Calculations on the recoil ejection of SiH2 from the surface of H-passivated Si₀.₅Ge₀.₅(100)-2×1 (one H on every dimer atom) after an uptake of 1.6 HCl/nm² (kick along the outward normal to the group SiH2 as a whole, which has 1 Si-Si and 1 Si-Ge bonds to the surface and whose Si lies 1.87 Å below the highest atom, 1.22 nm² cell at 0 K, one trajectory after a recoil of 5.673 eV) with r2SCAN molecular dynamics yield a pull-back force on SiH₂ at 182.15 fs of 0.03 eV/Å.